Computed values

formula; space group; theory; bulk modulus [GPa]
ZrHf₃; Cmmm; DFT (PBEsol); 105